We ran LAK on r2SCAN geometries on ZnTe (space group F-43m) doped with Cu to 1.1×10²¹ cm⁻³ (6.25% substitution of Zn) (periodic array of neutral dopants, at the undoped r2SCAN+rVV10 lattice, no spin-orbit coupling) (remark: not checked against measurements) and found that its mean energy of the Cu d level in the valence band (above the valence band edge) is -0.61 eV, its bottom of the Cu d level in the valence band (above the valence band edge) is -0.86 eV, its top of the Cu d level in the valence band (above the valence band edge) is -0.33 eV, its filling of the Cu d level in the valence band is 100 % and its share on Cu of the Cu d level in the valence band is 35 %.